First-principles data

With strained cells' levels (r2SCAN, without spin-orbit coupling), we obtain for YCuTe2 (space group #10) an electron DP constant of 1.7 eV.
Calculations on ZnAl2GeN4 (space group #31) (temperature: 900, bands: hse06, carriers: electrons, doping: 19) with strained cells' levels (r2SCAN, without spin-orbit coupling) yield an electron DP constant of 6.2 eV.